Relaxed structures from a DFT study of TaCl5 adsorbed on bare TiN(111), ending in Ti

They can include metastable forms and reference structures, such as a clean host or a free molecule. Learned potentials proposed many of the starting structures, and made any amorphous part.

A slab (Cl5N36O12TaTi48, net moment 1.7 μB), relaxed in r2SCAN+rVV10 with the first 48 atoms held:
102
Lattice="10.3475 0 0 -5.1737 8.9612 0 0 0 29" pbc="T T F"
O 1.725 0 5
O 6.898 0 5
O -0.862 1.494 5
O 4.311 1.494 5
O 1.725 2.987 5
O 6.898 2.987 5
O -0.862 4.481 5
O 4.311 4.481 5
O -3.449 5.974 5
O 1.725 5.974 5
O -0.862 7.468 5
O 4.311 7.468 5
Ti 3.449 0 5.95
Ti 8.623 0 5.95
Ti 0.862 1.494 5.95
Ti 6.036 1.494 5.95
Ti -1.725 2.987 5.95
Ti 3.449 2.987 5.95
Ti 0.862 4.481 5.95
Ti 6.036 4.481 5.95
Ti -1.725 5.974 5.95
Ti 3.449 5.974 5.95
Ti -4.311 7.468 5.95
Ti 0.862 7.468 5.95
N 0 0 7.17
N 5.174 0 7.17
N 2.587 1.494 7.17
N 7.761 1.494 7.17
N 0 2.987 7.17
N 5.174 2.987 7.17
N -2.587 4.481 7.17
N 2.587 4.481 7.17
N 0 5.974 7.17
N 5.174 5.974 7.17
N -2.587 7.468 7.17
N 2.587 7.468 7.17
Ti 1.725 0 8.389
Ti 6.898 0 8.389
Ti -0.862 1.494 8.389
Ti 4.311 1.494 8.389
Ti 1.725 2.987 8.389
Ti 6.898 2.987 8.389
Ti -0.862 4.481 8.389
Ti 4.311 4.481 8.389
Ti -3.449 5.974 8.389
Ti 1.725 5.974 8.389
Ti -0.862 7.468 8.389
Ti 4.311 7.468 8.389
N 8.633 0.008 9.631
N 0.865 1.502 9.63
N 6.042 1.489 9.625
N 3.451 2.981 9.621
N 8.616 2.991 9.63
N 0.855 4.483 9.624
N 6.034 4.485 9.625
N -1.73 5.979 9.632
N 3.455 5.981 9.618
N -4.305 7.481 9.634
N 0.865 7.462 9.628
N -1.722 8.957 9.632
Ti 5.189 2.974 10.832
Ti 2.577 4.475 10.827
Ti 2.601 7.474 10.849
Ti 0.012 0.012 10.884
Ti 2.593 1.49 10.874
Ti 7.765 1.491 10.878
Ti -0.005 2.991 10.865
Ti 7.742 4.483 10.872
Ti -0.018 5.971 10.88
Ti 5.199 6 10.865
Ti -2.592 7.465 10.878
Ti 0.003 8.951 10.866
N 4.314 4.47 12.005
N 1.702 5.969 12.046
N 1.729 0 12.129
N -0.858 1.508 12.107
N 4.336 1.495 12.073
N 1.723 3.017 12.068
N 6.886 2.989 12.094
N -0.853 4.468 12.082
N -3.441 5.971 12.121
N -0.855 7.457 12.108
N 4.321 7.507 12.092
N 1.712 8.956 12.078
Ti 3.438 5.944 13.118
Ti 8.611 0.023 13.199
Ti 0.878 1.545 13.225
Ti 6.028 1.508 13.204
Ti -1.733 3.031 13.189
Ti 3.456 2.998 13.192
Ti 5.97 4.485 13.226
Ti -1.713 5.948 13.208
Ti 0.908 7.464 13.217
Ti -1.686 8.956 13.184
Ti 0.911 4.503 13.262
Ti 6.028 7.472 13.259
Cl 10.232 0.095 15.006
Cl -2.432 7.449 15.005
Cl 5.14 2.999 15.108
Cl 1.765 3.071 15.193
Ta 3.468 4.869 15.386
Cl 3.553 6.531 16.952

A slab (Cl5N36O12TaTi48, net moment 3 μB), relaxed in r2SCAN+rVV10 with the first 48 atoms held:
102
Lattice="10.3475 0 0 -5.1737 8.9612 0 0 0 29" pbc="T T F"
O 1.725 0 5
O 6.898 0 5
O -0.862 1.494 5
O 4.311 1.494 5
O 1.725 2.987 5
O 6.898 2.987 5
O -0.862 4.481 5
O 4.311 4.481 5
O -3.449 5.974 5
O 1.725 5.974 5
O -0.862 7.468 5
O 4.311 7.468 5
Ti 3.449 0 5.95
Ti 8.623 0 5.95
Ti 0.862 1.494 5.95
Ti 6.036 1.494 5.95
Ti -1.725 2.987 5.95
Ti 3.449 2.987 5.95
Ti 0.862 4.481 5.95
Ti 6.036 4.481 5.95
Ti -1.725 5.974 5.95
Ti 3.449 5.974 5.95
Ti -4.311 7.468 5.95
Ti 0.862 7.468 5.95
N 0 0 7.17
N 5.174 0 7.17
N 2.587 1.494 7.17
N 7.761 1.494 7.17
N 0 2.987 7.17
N 5.174 2.987 7.17
N -2.587 4.481 7.17
N 2.587 4.481 7.17
N 0 5.974 7.17
N 5.174 5.974 7.17
N -2.587 7.468 7.17
N 2.587 7.468 7.17
Ti 1.725 0 8.389
Ti 6.898 0 8.389
Ti -0.862 1.494 8.389
Ti 4.311 1.494 8.389
Ti 1.725 2.987 8.389
Ti 6.898 2.987 8.389
Ti -0.862 4.481 8.389
Ti 4.311 4.481 8.389
Ti -3.449 5.974 8.389
Ti 1.725 5.974 8.389
Ti -0.862 7.468 8.389
Ti 4.311 7.468 8.389
N 8.629 0.007 9.625
N 0.866 1.488 9.615
N 6.028 1.499 9.626
N 3.444 2.991 9.627
N 8.617 2.994 9.621
N 0.868 4.492 9.622
N 6.032 4.485 9.63
N -1.719 5.973 9.63
N 3.454 5.98 9.633
N -4.303 7.463 9.635
N 0.867 7.473 9.628
N -1.723 8.955 9.632
Ti 7.746 1.495 10.836
Ti 0.003 2.999 10.827
Ti 5.171 0.008 10.879
Ti 2.587 1.482 10.852
Ti 5.164 2.997 10.87
Ti 2.583 4.495 10.873
Ti 7.752 4.481 10.871
Ti 0.01 5.975 10.876
Ti 5.176 5.975 10.877
Ti -2.584 7.454 10.883
Ti 2.592 7.483 10.863
Ti -5.159 8.936 10.866
N 9.474 1.505 12.018
N 6.909 0.021 12.097
N 4.311 1.516 12.075
N 1.726 3.01 12.063
N 6.884 2.971 12.078
N -0.838 4.479 12.057
N 4.298 4.485 12.113
N -3.45 5.983 12.132
N 1.709 5.977 12.094
N -0.857 7.464 12.108
N 4.305 7.465 12.1
N -3.417 8.944 12.093
Ti 0.837 1.525 13.135
Ti 3.472 0.02 13.207
Ti 8.658 0.057 13.214
Ti 6.042 1.518 13.211
Ti 3.438 2.945 13.213
Ti -1.691 3.002 13.174
Ti 6.022 4.468 13.201
Ti -1.696 5.938 13.218
Ti 3.428 6.011 13.192
Ti 0.901 7.478 13.193
Ti 0.842 4.444 13.277
Ti -4.312 7.489 13.252
Cl 5.057 5.883 15.006
Cl -2.45 7.512 15.004
Cl 7.829 1.537 15.067
Ta -0.067 2.457 15.387
Cl 1.271 4.349 15.786
Cl 0.244 0.814 17.001

A slab (Cl5N36O12TaTi48), relaxed in rev-vdW-DF2 with the first 48 atoms held:
102
Lattice="10.362 0 0 -5.181 8.9737 0 0 0 29.0406" pbc="T T F"
O 1.727 0 5.007
O 6.908 0 5.007
O -0.863 1.496 5.007
O 4.317 1.496 5.007
O 1.727 2.991 5.007
O 6.908 2.991 5.007
O -0.863 4.487 5.007
O 4.317 4.487 5.007
O -3.454 5.982 5.007
O 1.727 5.982 5.007
O -0.863 7.479 5.007
O 4.317 7.479 5.007
Ti 3.454 0 5.958
Ti 8.635 0 5.958
Ti 0.863 1.496 5.958
Ti 6.045 1.496 5.958
Ti -1.727 2.991 5.958
Ti 3.454 2.991 5.958
Ti 0.863 4.487 5.958
Ti 6.045 4.487 5.958
Ti -1.727 5.982 5.958
Ti 3.454 5.982 5.958
Ti -4.317 7.479 5.958
Ti 0.863 7.479 5.958
N 0 0 7.18
N 5.181 0 7.18
N 2.591 1.496 7.18
N 7.772 1.496 7.18
N 0 2.991 7.18
N 5.181 2.991 7.18
N -2.591 4.487 7.18
N 2.591 4.487 7.18
N 0 5.982 7.18
N 5.181 5.982 7.18
N -2.591 7.479 7.18
N 2.591 7.479 7.18
Ti 1.727 0 8.401
Ti 6.908 0 8.401
Ti -0.863 1.496 8.401
Ti 4.317 1.496 8.401
Ti 1.727 2.991 8.401
Ti 6.908 2.991 8.401
Ti -0.863 4.487 8.401
Ti 4.317 4.487 8.401
Ti -3.454 5.982 8.401
Ti 1.727 5.982 8.401
Ti -0.863 7.479 8.401
Ti 4.317 7.479 8.401
N 3.458 0.006 9.64
N 0.869 1.502 9.641
N 6.05 1.494 9.64
N -1.722 2.989 9.639
N 3.459 3.005 9.643
N 0.858 4.495 9.641
N 6.049 4.486 9.641
N -1.728 5.984 9.647
N 3.453 5.986 9.647
N -4.314 7.484 9.641
N 0.858 7.476 9.642
N 3.46 8.965 9.643
Ti 0.011 0.01 10.873
Ti 2.605 1.511 10.875
Ti 7.786 1.483 10.872
Ti 0.002 2.994 10.876
Ti 5.191 2.985 10.871
Ti -2.576 4.477 10.87
Ti 2.581 4.504 10.89
Ti -0.011 5.983 10.889
Ti 5.18 5.983 10.861
Ti -2.575 7.489 10.868
Ti 2.578 7.464 10.889
Ti 0.002 8.972 10.88
N 1.743 0.033 12.103
N -0.845 1.491 12.096
N 4.337 1.507 12.095
N 1.731 3.014 12.101
N 6.924 2.964 12.105
N -0.868 4.497 12.141
N 4.314 4.5 12.099
N 1.728 5.986 12.125
N 6.891 5.985 12.056
N -0.869 7.474 12.142
N 4.315 7.473 12.097
N 1.729 8.957 12.1
Ti 3.45 0.017 13.207
Ti 8.64 0.018 13.214
Ti 6.057 1.453 13.183
Ti 0.876 1.551 13.184
Ti 3.463 2.984 13.217
Ti 8.633 2.988 13.205
Ti 0.872 4.513 13.21
Ti 6.044 4.481 13.234
Ti -4.317 7.494 13.231
Ti 0.874 7.463 13.211
Ti -1.831 5.99 13.291
Ti 3.495 5.991 13.314
Cl 7.819 4.239 15.142
Cl -2.539 7.728 15.141
Cl 4.195 4.289 15.197
Cl 4.201 7.691 15.198
Ta 6.021 5.989 15.417
Cl 6.147 5.978 17.798

A slab (Cl5N36O12TaTi48), relaxed in vdW-DF2 with the first 48 atoms held:
102
Lattice="10.6041 0 0 -5.3021 9.1834 0 0 0 29.7192" pbc="T T F"
O 1.768 0 5.124
O 7.069 0 5.124
O -0.883 1.531 5.124
O 4.418 1.531 5.124
O 1.768 3.061 5.124
O 7.069 3.061 5.124
O -0.883 4.592 5.124
O 4.418 4.592 5.124
O -3.535 6.122 5.124
O 1.768 6.122 5.124
O -0.883 7.653 5.124
O 4.418 7.653 5.124
Ti 3.534 0 6.098
Ti 8.837 0 6.098
Ti 0.883 1.531 6.098
Ti 6.186 1.531 6.098
Ti -1.768 3.061 6.098
Ti 3.534 3.061 6.098
Ti 0.883 4.592 6.098
Ti 6.186 4.592 6.098
Ti -1.768 6.122 6.098
Ti 3.534 6.122 6.098
Ti -4.418 7.653 6.098
Ti 0.883 7.653 6.098
N 0 0 7.348
N 5.302 0 7.348
N 2.651 1.531 7.348
N 7.953 1.531 7.348
N 0 3.061 7.348
N 5.302 3.061 7.348
N -2.651 4.592 7.348
N 2.651 4.592 7.348
N 0 6.122 7.348
N 5.302 6.122 7.348
N -2.651 7.653 7.348
N 2.651 7.653 7.348
Ti 1.768 0 8.597
Ti 7.069 0 8.597
Ti -0.883 1.531 8.597
Ti 4.418 1.531 8.597
Ti 1.768 3.061 8.597
Ti 7.069 3.061 8.597
Ti -0.883 4.592 8.597
Ti 4.418 4.592 8.597
Ti -3.535 6.122 8.597
Ti 1.768 6.122 8.597
Ti -0.883 7.653 8.597
Ti 4.418 7.653 8.597
N 3.532 0 9.863
N 0.886 1.531 9.855
N 6.189 1.529 9.857
N 3.535 3.069 9.86
N 8.83 3.066 9.861
N 0.88 4.599 9.857
N 6.186 4.597 9.859
N -1.778 6.125 9.871
N 3.538 6.127 9.869
N -4.415 7.65 9.867
N 0.889 7.651 9.863
N 3.537 9.172 9.865
Ti 5.313 0 11.12
Ti 2.657 1.545 11.125
Ti 7.957 1.503 11.122
Ti -0.002 3.067 11.11
Ti 5.311 3.057 11.113
Ti 2.643 4.601 11.114
Ti 7.943 4.595 11.139
Ti -0.039 6.126 11.123
Ti 2.652 7.64 11.147
Ti -2.658 7.662 11.147
Ti -5.285 9.175 11.123
Ti 5.299 6.129 11.15
N -0.856 1.524 12.334
N 4.407 4.585 12.311
N 1.772 0.005 12.409
N 4.438 1.55 12.365
N 7.084 3.034 12.4
N 1.765 3.068 12.383
N -0.902 4.575 12.391
N -3.523 6.145 12.437
N 1.746 6.126 12.402
N -0.902 7.681 12.387
N 4.4 7.654 12.429
N 1.771 9.178 12.412
Ti 3.555 0.042 13.506
Ti 8.858 0.049 13.523
Ti 0.851 1.538 13.484
Ti 6.151 1.544 13.519
Ti 8.857 3.013 13.501
Ti 3.569 3.082 13.515
Ti 0.876 4.584 13.475
Ti 6.147 4.583 13.538
Ti 0.867 7.654 13.498
Ti -1.738 6.136 13.556
Ti 3.567 6.081 13.638
Ti 6.162 7.65 13.554
Cl -2.41 4.433 15.359
Cl -2.607 7.868 15.365
Cl 2.492 7.884 15.382
Cl 2.41 4.338 15.486
Ta 4.837 4.922 15.79
Cl 5.948 6.081 17.517

A slab (Cl5N36O12TaTi48), relaxed in rev-vdW-DF2 with the first 48 atoms held:
102
Lattice="10.362 0 0 -5.181 8.9737 0 0 0 29.0406" pbc="T T F"
O 1.727 0 5.007
O 6.908 0 5.007
O -0.863 1.496 5.007
O 4.317 1.496 5.007
O 1.727 2.991 5.007
O 6.908 2.991 5.007
O -0.863 4.487 5.007
O 4.317 4.487 5.007
O -3.454 5.982 5.007
O 1.727 5.982 5.007
O -0.863 7.479 5.007
O 4.317 7.479 5.007
Ti 3.454 0 5.958
Ti 8.635 0 5.958
Ti 0.863 1.496 5.958
Ti 6.045 1.496 5.958
Ti -1.727 2.991 5.958
Ti 3.454 2.991 5.958
Ti 0.863 4.487 5.958
Ti 6.045 4.487 5.958
Ti -1.727 5.982 5.958
Ti 3.454 5.982 5.958
Ti -4.317 7.479 5.958
Ti 0.863 7.479 5.958
N 0 0 7.18
N 5.181 0 7.18
N 2.591 1.496 7.18
N 7.772 1.496 7.18
N 0 2.991 7.18
N 5.181 2.991 7.18
N -2.591 4.487 7.18
N 2.591 4.487 7.18
N 0 5.982 7.18
N 5.181 5.982 7.18
N -2.591 7.479 7.18
N 2.591 7.479 7.18
Ti 1.727 0 8.401
Ti 6.908 0 8.401
Ti -0.863 1.496 8.401
Ti 4.317 1.496 8.401
Ti 1.727 2.991 8.401
Ti 6.908 2.991 8.401
Ti -0.863 4.487 8.401
Ti 4.317 4.487 8.401
Ti -3.454 5.982 8.401
Ti 1.727 5.982 8.401
Ti -0.863 7.479 8.401
Ti 4.317 7.479 8.401
N 8.645 0.007 9.644
N 0.868 1.504 9.642
N 6.051 1.49 9.639
N 3.456 2.986 9.636
N 8.628 2.993 9.642
N 0.856 4.489 9.638
N 6.043 4.492 9.639
N -1.733 5.987 9.645
N 3.461 5.989 9.632
N -4.311 7.492 9.647
N 0.865 7.471 9.641
N -1.724 8.97 9.644
Ti 5.199 2.98 10.847
Ti 2.581 4.484 10.842
Ti 0.013 0.013 10.893
Ti 2.598 1.492 10.885
Ti 7.776 1.492 10.891
Ti -0.007 2.994 10.875
Ti 7.758 4.485 10.884
Ti -0.02 5.978 10.893
Ti 5.204 6.006 10.875
Ti -2.594 7.476 10.888
Ti 2.599 7.485 10.861
Ti 0.003 8.963 10.879
N 4.32 4.476 12.031
N 1.735 0.002 12.141
N -0.861 1.512 12.134
N 4.341 1.496 12.096
N 1.725 3.019 12.086
N 6.897 2.994 12.119
N -0.854 4.474 12.112
N -3.452 5.979 12.141
N 1.703 5.976 12.07
N -0.853 7.467 12.132
N 4.332 7.513 12.109
N 1.715 8.968 12.108
Ti 3.441 5.954 13.133
Ti 8.636 0.011 13.207
Ti 0.881 1.537 13.233
Ti 6.035 1.512 13.215
Ti -1.737 3.034 13.199
Ti 3.461 3.001 13.205
Ti 5.976 4.489 13.24
Ti -1.728 5.965 13.219
Ti 0.91 7.468 13.226
Ti -1.698 8.964 13.197
Ti 0.912 4.504 13.269
Ti -4.318 7.494 13.277
Cl 10.238 0.1 15.03
Cl -2.427 7.455 15.034
Cl 5.146 3.002 15.13
Cl 1.76 3.065 15.197
Ta 3.464 4.871 15.409
Cl 3.455 6.573 16.941

A slab (Cl5N36O12TaTi48), relaxed in vdW-DF2 with the first 48 atoms held:
102
Lattice="10.6041 0 0 -5.3021 9.1834 0 0 0 29.7192" pbc="T T F"
O 1.768 0 5.124
O 7.069 0 5.124
O -0.883 1.531 5.124
O 4.418 1.531 5.124
O 1.768 3.061 5.124
O 7.069 3.061 5.124
O -0.883 4.592 5.124
O 4.418 4.592 5.124
O -3.535 6.122 5.124
O 1.768 6.122 5.124
O -0.883 7.653 5.124
O 4.418 7.653 5.124
Ti 3.534 0 6.098
Ti 8.837 0 6.098
Ti 0.883 1.531 6.098
Ti 6.186 1.531 6.098
Ti -1.768 3.061 6.098
Ti 3.534 3.061 6.098
Ti 0.883 4.592 6.098
Ti 6.186 4.592 6.098
Ti -1.768 6.122 6.098
Ti 3.534 6.122 6.098
Ti -4.418 7.653 6.098
Ti 0.883 7.653 6.098
N 0 0 7.348
N 5.302 0 7.348
N 2.651 1.531 7.348
N 7.953 1.531 7.348
N 0 3.061 7.348
N 5.302 3.061 7.348
N -2.651 4.592 7.348
N 2.651 4.592 7.348
N 0 6.122 7.348
N 5.302 6.122 7.348
N -2.651 7.653 7.348
N 2.651 7.653 7.348
Ti 1.768 0 8.597
Ti 7.069 0 8.597
Ti -0.883 1.531 8.597
Ti 4.418 1.531 8.597
Ti 1.768 3.061 8.597
Ti 7.069 3.061 8.597
Ti -0.883 4.592 8.597
Ti 4.418 4.592 8.597
Ti -3.535 6.122 8.597
Ti 1.768 6.122 8.597
Ti -0.883 7.653 8.597
Ti 4.418 7.653 8.597
N 8.848 0.006 9.866
N 0.887 1.538 9.867
N 6.191 1.528 9.86
N 3.536 3.055 9.859
N 8.831 3.065 9.863
N 0.878 4.594 9.86
N 6.182 4.595 9.861
N -1.774 6.128 9.867
N 3.539 6.127 9.854
N 0.886 7.647 9.862
N -4.413 7.665 9.873
N -1.765 9.178 9.867
Ti 2.659 1.523 11.133
Ti 7.962 1.529 11.135
Ti 5.319 3.048 11.105
Ti -0.003 3.064 11.13
Ti 2.637 4.583 11.096
Ti 7.93 4.594 11.131
Ti -0.021 6.118 11.143
Ti 5.324 6.146 11.127
Ti -2.656 7.65 11.145
Ti 2.666 7.661 11.11
Ti 0.005 9.174 11.127
Ti 0.014 0.012 11.152
N 4.422 4.577 12.314
N 1.741 6.116 12.347
N 1.773 0 12.44
N -0.88 1.544 12.42
N 4.446 1.534 12.384
N 1.764 3.092 12.375
N 7.057 3.063 12.404
N -0.875 4.577 12.378
N -3.526 6.119 12.427
N -0.875 7.641 12.415
N 4.426 7.69 12.404
N 1.754 9.175 12.373
Ti 3.516 6.083 13.447
Ti 8.81 0.02 13.514
Ti 6.192 1.526 13.521
Ti 0.904 1.586 13.539
Ti -1.779 3.113 13.493
Ti 3.53 3.077 13.512
Ti -1.746 6.08 13.532
Ti 0.931 7.641 13.528
Ti -1.723 9.181 13.495
Ti 0.924 4.628 13.599
Ti 6.125 4.606 13.551
Ti 6.173 7.649 13.574
Cl 10.464 0.104 15.371
Cl -2.471 7.628 15.376
Cl 5.278 3.058 15.49
Cl 1.776 3.147 15.598
Ta 3.52 5.035 15.781
Cl 3.488 6.791 17.317
